compound	symmetry	theory	result
ScRh4ZnAl2	P4/mmm	r²SCAN	ħω_p (intraband, unscreened) 4.00 eV; position of the lowest plasmon resonance 17.72 eV; solar absorptance αs (opaque) 47 %; visible light transmittance of a 10 nm film 24 %; width of the hyperbolic frequency range 0.00 eV; average interband dielectric loss factor ε″ over the 800–2500 nm band 26
CoPtCuGa	F-43m, No. 216	r²SCAN	ħω_p (intraband, unscreened) 5.49 eV; position of the lowest plasmon resonance 14.57 eV; plasmonic quality factor −ε1/ε2 at 633 nm 0.70; solar absorptance αs (opaque) 33 %; visible light transmittance of a 10 nm film 31 %; average interband dielectric loss factor ε″ over the 800–2500 nm band 46
Y6NiZn5	Cmmm, No. 65	r²SCAN	ħω_p (intraband, unscreened) 3.35 eV; unscreened plasma energy (minimum over polarisation directions) 3.06 eV; position of the lowest plasmon resonance 12.76 eV; solar absorptance αs (opaque) 47 %; visible light transmittance of a 10 nm film 29 %; width of the hyperbolic frequency range 0.00 eV
PdPtB	Fdd2, No. 43	r²SCAN	ħω_p (intraband, unscreened) 4.23 eV; unscreened plasma energy (minimum over polarisation directions) 3.36 eV; position of the lowest plasmon resonance 19.54 eV; plasmonic quality factor −ε1/ε2 at 633 nm 0.10; solar absorptance αs (opaque) 42 %; visible light transmittance of a 10 nm film 29 %
YCuIn	P-62m, No. 189	r²SCAN	ħω_p (intraband, unscreened) 3.73 eV; unscreened plasma energy (minimum over polarisation directions) 2.44 eV; position of the lowest plasmon resonance 13.08 eV; solar absorptance αs (opaque) 43 %; visible light transmittance of a 10 nm film 26 %; width of the hyperbolic frequency range 0.00 eV
PtCu4Au2	I4/mmm, No. 139	r²SCAN	ħω_p (intraband, unscreened) 5.75 eV; unscreened plasma energy (minimum over polarisation directions) 5.63 eV; plasmonic quality factor −ε1/ε2 at 633 nm 0.63; solar absorptance αs (opaque) 32 %; visible light transmittance of a 10 nm film 30 %; width of the hyperbolic frequency range 0.00 eV
Pt3Si2	Cmcm, No. 63	r²SCAN	ħω_p (intraband, unscreened) 5.60 eV; unscreened plasma energy (minimum over polarisation directions) 4.31 eV; position of the lowest plasmon resonance 21.36 eV; plasmonic quality factor −ε1/ε2 at 633 nm 0.10; solar absorptance αs (opaque) 43 %; visible light transmittance of a 10 nm film 31 %
ScRhPt6	P4/mmm	r²SCAN	ħω_p (intraband, unscreened) 5.03 eV; unscreened plasma energy (minimum over polarisation directions) 4.81 eV; plasmonic quality factor −ε1/ε2 at 633 nm 0.03; solar absorptance αs (opaque) 32 %; visible light transmittance of a 10 nm film 13 %; width of the hyperbolic frequency range 0.00 eV
Mn3Si4	I4/mmm, No. 139	r²SCAN	ħω_p (intraband, unscreened) 2.93 eV; unscreened plasma energy (minimum over polarisation directions) 1.36 eV; position of the lowest plasmon resonance 23.64 eV; solar absorptance αs (opaque) 55 %; visible light transmittance of a 10 nm film 22 %; width of the hyperbolic frequency range 0.00 eV
Cu6AuGe2	P-62m, No. 189	r²SCAN	ħω_p (intraband, unscreened) 5.86 eV; unscreened plasma energy (minimum over polarisation directions) 5.66 eV; position of the lowest plasmon resonance 13.82 eV; plasmonic quality factor −ε1/ε2 at 633 nm 0.89; solar absorptance αs (opaque) 27 %; visible light transmittance of a 10 nm film 27 %
Pt4AlSi	P4/mmm	r²SCAN	ħω_p (intraband, unscreened) 6.33 eV; position of the lowest plasmon resonance 20.51 eV; plasmonic quality factor −ε1/ε2 at 633 nm 0.35; solar absorptance αs (opaque) 34 %; visible light transmittance of a 10 nm film 20 %; width of the hyperbolic frequency range 0.00 eV
Y8CP3S4	R-3m, No. 166	r²SCAN	ħω_p (intraband, unscreened) 4.34 eV; unscreened plasma energy (minimum over polarisation directions) 4.11 eV; position of the lowest plasmon resonance 1.58 eV; width of the transparent region above the plasmon frequency 0.00 eV; solar absorptance αs (opaque) 58 %; visible light transmittance of a 10 nm film 65 %